Simulation summary

According to HSEsol, YZn2 in Imma has a mean density of states in a window of roughly ±0.4 eV centred on E_F of 0.489 states/eV per atom and a highest zone-center phonon frequency of the computed cell of 203.4 cm⁻¹.
According to HISS+SOC, ordered AgGaS₀.₅Te₁.₅ in C2, #5 (remark: without LO-TO splitting) has a highest-frequency Γ mode without LO–TO splitting of 335 cm⁻¹.
According to r2SCAN+D4+SOC, CaKI₂Br in P1, #1 (+1% biaxial strain in the (001) plane) has a theoretical E_g^dir of 4.531 eV.
At the DFT-r2SCAN level, AlB₂ in P6/mmm, #191 (+1.2% uniaxial strain along [11-20]) shows a mean density of states in a window of roughly ±0.2 eV centred on E_F of 0.116 states/eV per atom, a total energy per atom referenced to zero strain of 2.285 meV/atom and an applied uniaxial stress (σ > 0 for tension) of 7.075 GPa.
At the revTPSS level, ordered Zr₀.₅Ti₀.₅VSi in P4mm, #99 (on the lattice of ZrTiTa2Si2) shows a mean density of states in a window of roughly ±0.2 eV centred on E_F of 0.604 states/eV per atom.
According to DFT-PBEsol, ordered PbSe₀.₅Te₀.₅ in Pmm2, #25 (remark: without LO-TO splitting) has a highest-frequency Γ mode without LO–TO splitting of 88 cm⁻¹.
At the DFT-PBEsol level, Ir₆NbTi in P4/mmm, #123 shows a ρ(300 K) of 9.8 μΩ cm.
At the DFT-PBEsol level, SnTaTi₂ in P4/mmm, #123 shows a V/N of 17.6 Å3/atom.
According to DFT-PBEsol, SiGe7 in P-4m2 has a minimum optical phonon frequency ω_min at the Γ point (imaginary modes negative) of 67.80 cm⁻¹.
At the HSE06+D3(BJ) level, Ti₃TaS₄Se₄ in P3m1, #156 shows a theoretical energy band gap of 0.00 eV.
According to r2SCAN+D3(BJ), YCaC₄ in Cmmm, #65 (+1% uniaxial strain along [001]) has a theoretical energy band gap of 0.00 eV.
According to DFT-HSE06, ordered Mg₀.₈Hg₀.₂Se₀.₂Te₀.₈ in Imm2, #44 has a V/N of 32.6 Å3/atom.
At the DFT-PBEsol level, W₂HfC₃ in P-3m1, #164 shows a ρλ perpendicular to the c-axis of 8.614 10⁻¹⁶ Ω m², a (ρλ)_c of 9.237 10⁻¹⁶ Ω m², a polycrystalline Poisson's ratio ν (Hill average) of 0.266, an isotropic aggregate V_P of 6.308 km s⁻¹, a transverse wave speed c_T in a polycrystalline solid of 3.563 km s⁻¹ and a Debye temperature (elastic) of 533.9 K.
According to PET-OMAD-S (machine-learned potential), ordered Cd₀.₇₅Zn₀.₂₅Se₀.₂₅Te₀.₇₅ in R3m, #160 has a bulk modulus B of 44 GPa.
At the DFT-HSE06 level, BiIn₂Se in R-3m, #166 shows a bulk modulus B of 51 GPa.
At the DFT-r2SCAN level, tetragonal PbTiO3 in P4mm (remark: doubtful: two programs disagree under PBEsol) shows a static relative permittivity of 40.0. In the lab, it shows a static permittivity of 200 (perovskite, approximate value).